With HSE06-D3(BJ)//r2SCAN+rVV10, we obtain for the reaction P(SiH3)3(g) + Cl* → P(SiH3)2* + SiH3Cl(g) (exchange with a surface group; the two bonds swap partners) at a surface Ge atom next to Ge on Si(001) surface with a 2×1 surface unit cell and Cl termination (2.36 nm² cell) (remark: not checked against measurements; includes a rearrangement after desorption) an energy needed to release the adsorbed product into the gas phase of -0.24 eV. Calculations on the reaction O-H* + SiH(NMe2)3 → O-Si(NMe2)3* + H2 (first ligand exchange) on amorphous SiO2 with 4.1 OH per nm² (1.45 nm² cell) with r2SCAN+rVV10 (remark: not checked against measurements; includes a rearrangement after desorption; one patch of a glass that a learned potential made) yield an energy change on desorption of the product molecule (adsorbed → gas) of -0.13 eV.